Computed values

With PBEsol, we obtain for trigonal In3AsSb2 (P-3m1) a lattice constant a of 4.123 Å, a lattice constant c of 10.54 Å, a density of 7.097 g/cm³, a mean distance to the nearest neighbour of 2.916 Å and a shortest distance between two atoms of 2.840 Å.

With MACE-MPA-0+D3(BJ) (machine-learned potential), we obtain for N substituting for S in MoSTe (P-3m1) (under -0.8% of biaxial strain in the (0001) plane (on the ordered crystal's own axes), 1 in 8) a substitution energy of 2.11 eV.

Calculations on monoclinic KFeCl4 (potassium tetrachloridoferrate(III)) (P21/c) with r²SCAN yield a largest spin moment on one atom of 3.906 μB.

Calculations on monoclinic MgZn2O3(100) (C2) (14.5 Å thick) with PET-OMAD-S (machine-learned potential) yield a surface energy of 1.22 J/m².

Calculations on monoclinic ordered Sc0.6Al0.4N(100) (C2/m) (13.2 Å thick) with r²SCAN yield a surface energy of 3.12 J/m².

With PET-MAD-S 1.6 (machine-learned potential), we obtain for the (110) surface of TiTaSi4 (C2/m) (3.4 Å film) a surface energy of 2.14 J/m².

Calculations on tetragonal InGa2Sb3 (I-4m2) with LDA yield a bulk modulus of 52 GPa.

Calculations on rhombohedral Al2CS(11-20) (R3m) (6.9 Å thick) with PBEsol yield a mean distance to the nearest neighbour of 1.998 Å, a distance between the film's outermost nuclei of 5.597 Å and a shortest distance between two atoms of 1.846 Å.

With PBEsol, we obtain for orthorhombic Ga2AlAs2Sb (Imm2) a mean electron effective mass of 0.04 electron masses.

With LDA, we obtain for Ti3CN2 (C2/m) (remark: doubtful: it includes the strain energy of another functional's geometry) a formation energy of -1.83 eV per atom.

With PBE+D4, we obtain for a (010) film of CdAs (about 8 Å thick, with Sb for the outermost As) an electron affinity of 3.72 eV.

With PBEsol, we obtain for hcp copper(10-10) (6.6 Å thick) a density of states within about 0.2 eV of the Fermi level of 0.374 states/eV per atom.

With rev-vdW-DF2, we obtain for a 2D sheet of rhombohedral MoAsBr (R3m) (1 layer thick) (remark: doubtful) an electron affinity of 5.41 eV.

With SevenNet-l3i5 (machine-learned potential), we obtain for monoclinic ordered LiGeTa0.75Nb0.25O5 (Pm) a volume of 12.7 Å³ per atom.

With PBE, we obtain for orthorhombic NbMo2(100) (Fmmm) (4.8 Å thick) a surface energy of 3.05 J/m².

With RPBE, we obtain for hexagonal Ti (titanium) (P6/mmm) a density of states within about 0.2 eV of the Fermi level of 0.982 states/eV per atom and a mean Fermi velocity of 2.035 10⁵ m/s.

Calculations on a sheet of PbSiAs2 (R3m) (3 layers) with SevenNet-0+D3(BJ) (machine-learned potential) yield a cleavage energy of 0.37 J/m².

With PBEsol, we obtain for a neutral vacant zinc site (site 3 of 3) in trigonal ordered Cd0.5Zn0.5O (P3m1) (supercell size: 36 atoms, reference: pure elements) a formation energy of 5.32 eV.

With RPBE+D3, we obtain for a (100) film of CsCNS (about 8 Å thick, with Te for the outermost S) an ionization potential of 5.08 eV.

Calculations on rhombohedral ordered Zr0.5Ti0.5N(11-20) (R-3m) (9.3 Å thick) with LDA yield a work function of 2.76 eV.

With LDA, we obtain for rhombohedral lithium metaniobate (R3c) a calculated band gap of 3.51 eV. Experimentally, it has an optical gap of 3.9 eV (single crystal).

With PBEsol, we obtain for the (100) surface of alpha-cristobalite SiO2 (P41212) (5.0 Å film) a calculated band gap of 5.68 eV. When bulk SiO2 (phase not stated) is measured, the band gap is 9.0 eV (indirect).

Calculations on a 2D sheet of orthorhombic ordered W0.5Mo0.5Se2 (Pmma) (layer count 2) with r²SCAN yield a mean electron effective mass of 0.67 electron masses.

With PBEsol, we obtain for the (11-20) surface of CdZnS2 (P3m1) (9.8 Å film) a mean distance to the nearest neighbour of 2.360 Å, a distance between the film's outermost nuclei of 8.685 Å and a shortest distance between two atoms of 2.231 Å.

With PBEsol, we obtain for a mercury-for-gold substitution in trigonal AuCuSn2 (P-3m1) (16.7% Hg-doped) (remark: doubtful: differences from other cells or methods may come from unequal k-meshes, smearings or other settings) a density of states within about 0.4 eV of the Fermi level of 0.354 states/eV per atom.

With PBE, we obtain for an iron-for-nickel substitution (site 1 of 3) in tetragonal RuNi6Al7 (P4/mmm) (8.33% Fe-doped) a density of states within about 0.4 eV of the Fermi level of 0.478 states/eV per atom, a spin polarisation near the Fermi level of 1.08 %, a net spin moment of the cell of 1.079 μB and a largest spin moment on one atom of 0.930 μB.

With LDA, we obtain for monoclinic FeNi6(100) (C2/m) (4.1 Å thick) a calculated band gap of 0.00 eV.

Calculations on the (11-20) surface of CdSnSb2 (R3m) (7.1 Å film) with PBE yield a mean distance to the nearest neighbour of 2.828 Å, a distance between the film's outermost nuclei of 5.422 Å and a shortest distance between two atoms of 2.789 Å.

Calculations on rock-salt indium mononitride(001) (4.6 Å thick) with PET-MAD-S 1.6 (machine-learned potential) yield a surface energy of 0.95 J/m².

With vdW-DF-cx, we obtain for a neutral Zn-on-Mg antisite (site 2 of 2) in Mg3ZnO4 (Cmmm) (32-atom cell, from the pure elements) (remark: doubtful: it includes the strain energy of another functional's geometry) a formation energy of 2.74 eV.

With PBE, we obtain for monoclinic OsSbSe(100) (P21/c) (11.7 Å thick) an electron affinity of 4.52 eV.

With PBE, we obtain for a neutral vacant zinc site in chalcopyrite zinc silicon diphosphide (supercell size: 32 atoms) a mean outward shift of the defect site's first shell of neighbours of -0.087 Å and a largest shift of a host atom of 0.101 Å.